At the PBE0-D3(BJ) on r²SCAN+rVV10 geometries level, the reaction Si-O + HCl → Si-Cl + H-O of one molecule with one Si-O bond in silicon oxycarbide (amorphous, 9 at% C, 0 at% H, model formula Si42C10O64) (at one 1.68 Å bond selected for a low product energy, attacked Si coordinated by 3 O and 1 C, leaving O by 2 Si, Si–O–Si angle 125°) (remark: barely checked against measurements; the glass is a bond-switching model; probably about 0.2 eV too low, to judge by coupled cluster on molecules) shows an energy of the activated complex relative to the free gas and the bare glass of 0.26 eV and a barrier height from the molecule's lowest-energy configuration adjacent to the bond of 0.75 eV.